First-principles data

With HSE06, we obtain for Cuᵢ–Y_Hf in m-HfO₂ (charge +1, spin 1/2, about C1 symmetry, nucleus: O with 1 Cu at 1.91 Å and 3 Hf at 2.13 to 2.19 Å, 1.91 Å from the atom with the most spin) an isotropic ¹⁷O HFCC of -33.1 MHz, an electron–nuclear dipolar coupling constant T for ¹⁷O (A∥ = A_iso + 2T) of -16.8 MHz, an oxygen-17 quadrupole coupling constant (QCC) of -3.16 MHz, an asymmetry parameter of the electric-field-gradient (EFG) tensor of 0.53, a local spin population from Voronoi analysis of 0.091 electrons and a s-projected spin magnetization within the atom's PAW sphere of 0.004 electrons.

Calculations on Zn_Al–Zn_Al in corundum (Al₂O₃) (charge 0, spin 1, about Ci symmetry, nucleus: O with 3 Al at 1.83 to 1.94 Å and 1 Zn at 1.91 Å, 3.01 Å from the atom with the most spin, mean of 2 alike) with DD-PBE0 on HSE06 geometries (remark: HSE06, which gave the structure, may spread the hole too far) yield an isotropic ¹⁷O HFCC of -3.08 MHz, an electron–nuclear dipolar coupling constant T for ¹⁷O (A∥ = A_iso + 2T) of -2.77 MHz, an oxygen-17 quadrupole coupling constant (QCC) of 2.30 MHz and a local spin population from Voronoi analysis of 0.029 electrons.

Calculations on Si_Hf–Mg_Hf in ordered Hf₀.₅Zr₀.₅O₂ (Pc) (polar orthorhombic phase, Hf and Zr in alternate (001) planes, charge -1, spin 1/2, about C1 symmetry, nucleus: O with 1 Si at 1.60 Å and 1 Zr at 2.20 Å, 2.72 Å from the atom with the most spin) with HSE06 (remark: this charge is never the stable one) yield an isotropic ¹⁷O HFCC of -9.23 MHz, an electron–nuclear dipolar coupling constant T for ¹⁷O (A∥ = A_iso + 2T) of -7.00 MHz, an oxygen-17 quadrupole coupling constant (QCC) of -4.32 MHz, an asymmetry parameter of the electric-field-gradient (EFG) tensor of 0.21, a local spin population from Voronoi analysis of 0.038 electrons and a s-projected spin magnetization within the atom's PAW sphere of 0.001 electrons.

Calculations on Hf_Si–Hf_Si in alpha-quartz O₂Si (charge +1, spin 1/2, about C1 symmetry, nucleus: O with 1 Si at 1.61 Å and 1 Hf at 1.90 Å, 2.51 Å from the atom with the most spin) with HSE06 yield an isotropic ¹⁷O HFCC of -7.49 MHz, an electron–nuclear dipolar coupling constant T for ¹⁷O (A∥ = A_iso + 2T) of -9.12 MHz, an oxygen-17 quadrupole coupling constant (QCC) of -2.69 MHz, an asymmetry parameter of the electric-field-gradient (EFG) tensor of 0.43, a local spin population from Voronoi analysis of 0.049 electrons and a s-projected spin magnetization within the atom's PAW sphere of 0.001 electrons.

With HSE06, we obtain for V_O–Ca_Zr in monoclinic O₂Zr (P2₁/c) (charge -1, spin 1/2, on the O site with 3 Zr at a mean 2.09 Å, about C1 symmetry, nucleus: O with 4 Zr at 2.10 to 2.27 Å, 4.97 Å from the atom with the most spin) an isotropic ¹⁷O HFCC of -6.65 MHz, an electron–nuclear dipolar coupling constant T for ¹⁷O (A∥ = A_iso + 2T) of -1.30 MHz, an oxygen-17 quadrupole coupling constant (QCC) of -0.75 MHz, an asymmetry parameter of the electric-field-gradient (EFG) tensor of 0.80, a local spin population from Voronoi analysis of 0.009 electrons and a s-projected spin magnetization within the atom's PAW sphere of 0.001 electrons.

With HSE06, we obtain for Zn_Ga–Fe_Ga in monoclinic Ga₂O₃ (charge -1, spin 5/2, on the Ga site with 4 O at a mean 1.84 Å and the Ga site with 6 O at a mean 2.00 Å, about C1 symmetry, nucleus: O with 2 Ga at 1.83 Å and 1 Fe at 1.97 Å, 1.97 Å from the atom with the most spin) an isotropic ¹⁷O HFCC of -15.8 MHz, an electron–nuclear dipolar coupling constant T for ¹⁷O (A∥ = A_iso + 2T) of -1.96 MHz, an oxygen-17 quadrupole coupling constant (QCC) of 5.99 MHz, an asymmetry parameter of the electric-field-gradient (EFG) tensor of 0.20, a local spin population from Voronoi analysis of 0.100 electrons and a s-projected spin magnetization within the atom's PAW sphere of 0.009 electrons.